First-principles data

With HSE06, we obtain for Al incorporated on the Zr sublattice in ordered Hf0.5Zr0.5O2 (space group Pc, #7) (polar orthorhombic phase, Hf and Zr in alternate (001) planes, charge 0, spin 1/2, about C1 symmetry, nucleus: O with 1 Al at 1.99 Å, 1 Zr at 2.04 Å and 1 Hf at 2.15 Å, 2.45 Å from the atom with the most spin) (remark: a lower, rearranged state exists) a principal ¹⁷O hyperfine value (smallest in size) of -3.26 MHz, a principal ¹⁷O hyperfine value (middle in size) of -3.65 MHz, a principal ¹⁷O hyperfine value (largest in size) of -57.5 MHz and a core-polarization part of the isotropic ¹⁷O hyperfine coupling of 15.1 MHz.
Calculations on an O-site vacancy in ZnO (charge +1, spin 1/2, about C3v symmetry, nucleus: O with 4 Zn at 1.97 Å, 4.9 Å from the atom with the most spin, mean of 6 alike) with HSE06 (remark: this charge is never the stable one) yield a principal ¹⁷O hyperfine value (smallest in size) of -1.03 MHz, a principal ¹⁷O hyperfine value (middle in size) of -1.10 MHz, a principal ¹⁷O hyperfine value (largest in size) of -1.73 MHz and a core-polarization part of the isotropic ¹⁷O hyperfine coupling of 0.16 MHz.
Calculations on Pt at an interstitial site in quartz (SiO2) (space group P3_221, #154) (charge -1, spin 1/2, about C1 symmetry, nucleus: O with 2 Si at 1.60 to 1.63 Å, 3.17 Å from the atom with the most spin) with HSE06 (remark: this charge is never the stable one) yield a principal ¹⁷O hyperfine value (smallest in size) of -11.4 MHz, a principal ¹⁷O hyperfine value (middle in size) of -11.5 MHz, a principal ¹⁷O hyperfine value (largest in size) of -17.9 MHz and a core-polarization part of the isotropic ¹⁷O hyperfine coupling of 1.35 MHz.
Calculations on N incorporated on the O sublattice in InGaZnO4 (space group P2/m, #10) (Ga and Zn ordered in rows, charge 0, spin 1/2, on the O site with 2 Ga and 2 Zn at a mean 2.03 Å, about Cs symmetry, nucleus: O with 1 Zn at 2.00 Å and 3 In at 2.15 to 2.16 Å, 2.93 Å from the atom with the most spin) with HSE06 yield a principal ¹⁷O hyperfine value (smallest in size) of -4.50 MHz, a principal ¹⁷O hyperfine value (middle in size) of -4.69 MHz, a principal ¹⁷O hyperfine value (largest in size) of -16.7 MHz and a core-polarization part of the isotropic ¹⁷O hyperfine coupling of 3.08 MHz.
Calculations on Fe at an interstitial site in monoclinic HfO2 (space group P2_1/c, #14) (charge +3, spin 3/2, about Ci symmetry, nucleus: O with 1 Fe at 1.81 Å and 3 Hf at 2.19 to 2.29 Å, 1.81 Å from the atom with the most spin, mean of 2 alike) with HSE06 yield a principal ¹⁷O hyperfine value (smallest in size) of -3.76 MHz, a principal ¹⁷O hyperfine value (middle in size) of 4.07 MHz, a principal ¹⁷O hyperfine value (largest in size) of -8.72 MHz and a core-polarization part of the isotropic ¹⁷O hyperfine coupling of 2.78 MHz.
With HSE06, we obtain for the O self-interstitial in cubic Y2O3 (charge -1, spin 1/2, about C1 symmetry, nucleus: O with 4 Y at 2.23 to 2.30 Å, 2.71 Å from the atom with the most spin) (remark: this charge is never the stable one) a principal ¹⁷O hyperfine value (smallest in size) of -1.87 MHz, a principal ¹⁷O hyperfine value (middle in size) of -1.94 MHz, a principal ¹⁷O hyperfine value (largest in size) of -24.9 MHz and a core-polarization part of the isotropic ¹⁷O hyperfine coupling of 6.35 MHz.
Calculations on Si on Hf's site in HfSiO4 (space group I41/amd) (charge -1, spin 1/2, about C1 symmetry, nucleus: O with 1 Si at 1.60 Å and 1 Hf at 2.15 Å, 2.41 Å from the atom with the most spin) with HSE06 yield a principal ¹⁷O hyperfine value (smallest in size) of -84.6 MHz, a principal ¹⁷O hyperfine value (middle in size) of -84.8 MHz, a principal ¹⁷O hyperfine value (largest in size) of -108 MHz and a core-polarization part of the isotropic ¹⁷O hyperfine coupling of 5.00 MHz.
Calculations on an Al-site vacancy in α-Al2O3 (space group R-3c, #167) (charge +1, spin 1, about C1 symmetry, nucleus: O with 4 Al at 1.86 to 1.99 Å, 2.3 Å from the atom with the most spin) with HSE06 (remark: the state is in doubt) yield a principal ¹⁷O hyperfine value (smallest in size) of -2.89 MHz, a principal ¹⁷O hyperfine value (middle in size) of -2.97 MHz, a principal ¹⁷O hyperfine value (largest in size) of -35.4 MHz and a core-polarization part of the isotropic ¹⁷O hyperfine coupling of 8.80 MHz.
With HSE06, we obtain for an O-site vacancy complexed with an O-site vacancy in monoclinic ZrO2 (space group P2_1/c, #14) (charge -1, spin 1/2, on the O site with 4 Zr at a mean 2.21 Å and the O site with 4 Zr at a mean 2.21 Å, about Ci symmetry, nucleus: O with 3 Zr at 2.05 to 2.15 Å, 3.69 Å from the atom with the most spin, mean of 2 alike) a principal ¹⁷O hyperfine value (smallest in size) of -2.38 MHz, a principal ¹⁷O hyperfine value (middle in size) of -2.42 MHz, a principal ¹⁷O hyperfine value (largest in size) of -3.90 MHz and a core-polarization part of the isotropic ¹⁷O hyperfine coupling of 0.17 MHz.
With HSE06, we obtain for H at an interstitial site complexed with the O self-interstitial in A-type La2O3 (charge 0, spin 1/2, about Cs symmetry, nucleus: O with 1 H at 1.47 Å and 4 La at 2.30 to 3.02 Å, part of the defect, 2.02 Å from the atom with the most spin) (remark: this charge is never the stable one) a principal ¹⁷O hyperfine value (smallest in size) of -34.2 MHz, a principal ¹⁷O hyperfine value (middle in size) of -34.3 MHz, a principal ¹⁷O hyperfine value (largest in size) of -248 MHz and a core-polarization part of the isotropic ¹⁷O hyperfine coupling of 61.0 MHz.
Calculations on Fe incorporated on the Ti sublattice in rutile TiO2 (space group P4_2/mnm, #136) (charge +2, spin 2, about Cs symmetry, nucleus: O with 3 Ti at 1.91 to 2.01 Å, 4.09 Å from the atom with the most spin, mean of 2 alike) with HSE06 yield a principal ¹⁷O hyperfine value (smallest in size) of 0.02 MHz, a principal ¹⁷O hyperfine value (middle in size) of -0.05 MHz, a principal ¹⁷O hyperfine value (largest in size) of -2.98 MHz and a core-polarization part of the isotropic ¹⁷O hyperfine coupling of 0.71 MHz.
Calculations on a Mg-site vacancy in MgO (charge +1, spin 3/2, about C2v symmetry, nucleus: O with 5 Mg at 2.05 to 2.09 Å, 3.03 Å from the atom with the most spin, mean of 2 alike) with HSE06 (remark: HSE06, which gave the structure, may spread the hole too far) yield a principal ¹⁷O hyperfine value (smallest in size) of 0.07 MHz, a principal ¹⁷O hyperfine value (middle in size) of 2.65 MHz, a principal ¹⁷O hyperfine value (largest in size) of -19.4 MHz and a core-polarization part of the isotropic ¹⁷O hyperfine coupling of 7.28 MHz.
Calculations on O incorporated on the N sublattice complexed with a N-site vacancy in β-Si3N4 (charge +1, spin 1/2, on the N site with 3 Si at a mean 1.73 Å and the N site with 3 Si at a mean 1.74 Å, about Cs symmetry, nucleus: O with 2 Si at 1.68 Å, part of the defect, 2.38 Å from the atom with the most spin) with HSE06 (remark: this charge is never the stable one) yield a principal ¹⁷O hyperfine value (smallest in size) of -33.5 MHz, a principal ¹⁷O hyperfine value (middle in size) of -33.5 MHz, a principal ¹⁷O hyperfine value (largest in size) of -45.5 MHz and a core-polarization part of the isotropic ¹⁷O hyperfine coupling of 2.55 MHz.
With HSE06, we obtain for O incorporated on the C sublattice complexed with a Si-site vacancy in 4H-SiC (4H polytype, charge +1, spin 3/2, on the hexagonal site of C and the quasi-cubic site of Si, about Cs symmetry, nucleus: O with 3 Si at 1.84 Å, part of the defect, 3.52 Å from the atom with the most spin) (remark: a state with opposed spins is lower; not HSE06's ground state) a principal ¹⁷O hyperfine value (smallest in size) of -0.22 MHz, a principal ¹⁷O hyperfine value (middle in size) of -0.34 MHz, a principal ¹⁷O hyperfine value (largest in size) of -2.38 MHz and a core-polarization part of the isotropic ¹⁷O hyperfine coupling of 0.60 MHz.